Computed values

rhombohedral F6 Mn1 Pt1 (R-3, rhombohedral) by DFT-r2SCAN => formation energy -2.1 eV/atom
LiBO2 (P41212) by DFT-r2SCAN => formation energy -2.5 eV/atom [experiment: LiBO2 (P21/c): formation enthalpy = -1032.2 kJ/mol (298.15 K)]